According to r²SCAN, a W atom (bonded to 2 O at 2.04 to 2.09 Å and 8 W at 2.64 to 3.26 Å; in the electrode's outer plane) in a stack of amorphous HfO2 layer between (110)-oriented tungsten electrodes with an additional 6.2 oxygen atoms per square nanometre (remark: one small model of the interface; the stack has a lower, rebuilt form) has a Bader charge on W in the ground state of 0.70 e.

According to r²SCAN, a nitrogen–vacancy defect pair (N_{Se}–V_{Se}) in 2H-tungsten diselenide (P63/mmc, No. 194) (2H stacking, cell parameters taken from experiment, defect charge +1) has a q_Bader(W) averaged over 3 atoms 1.9 Å from the defect center of 1.30 e, a q_Bader(Se) averaged over 6 atoms 3.6 Å from the defect center of -0.52 e and a q_Bader(Se) averaged over 6 atoms 3.7 Å from the defect center of -0.55 e.

At the r2SCAN on r2SCAN+rVV10 geometries level, a surface W atom (bonded to H and 10 W, and to S of the adsorbate; 0.1 Å above the adsorbate-free surface's top heavy atom) beside reacted MeSH (split into CH3S (on W) and H (on W)) on bare W(110) slab (areal coverage of 0.88 per square nanometer) (remark: other products may be lower) shows a Bader charge on W in the ground state of 0.31 e and an atoms-in-molecules (AIM) charge on W with the core vacancy present and its charge counted of -0.27 e.

At the r2SCAN+rVV10 level, W on free-standing graphene with a 21.8° tilt GB (5-7 defects) (adatom at its binding site) shows a Bader partial charge of tungsten of 0.64 e and a shortest tungsten–carbon distance of 2.25 Å.

At the r²SCAN level, W substituting for Ir in amorphous Ir45Ta55 (sample mean, one value per site) (remark: a learned potential made the glass) shows a Bader partial charge of tungsten of 0.08 e, an atomic volume of W from Bader analysis of 16.5 Å³, a W magnetic moment of 0.0 μB and a d_min(W–X), X = any neighbouring atom of 2.59 Å.

At the r²SCAN level, W substituting for Pd in amorphous Pd80Si20 (sample mean, one value per site) (remark: a learned potential made the glass) shows a Bader partial charge of tungsten of 0.94 e, an atomic volume of W from Bader analysis of 14.5 Å³, a W magnetic moment of 0.0 μB and a d_min(W–X), X = any neighbouring atom of 2.52 Å.

At the r2SCAN on r2SCAN+rVV10 geometries level, a W atom (in F5W; bonded to 5 F, and to N of the surface) of the adsorbed product of the step N-H* + WF6 → N-WF5* + HF on NH2/H-terminated AlN(10-10) (one NH2 on each top-layer Al, one H on each top-layer N) (areal coverage of 1.08 per square nanometer) (remark: the product may have lower forms) shows a Bader charge on W in the ground state of 3.10 e.

According to r²SCAN, an W atom dissolved interstitially in amorphous Ru37Ta37N26 (largest-void insertion with ionic relaxation, mean of the per-site values) (remark: a learned potential made the glass) has a Bader effective charge of W at its stable site, positive for electron loss of 1.00 e, a Bader volume of W at its equilibrium site of 14.3 Å³, a W magmom, relaxed site of 0.0 μB and a d_min(W–X) at rest, X = any neighbouring atom of 2.05 Å.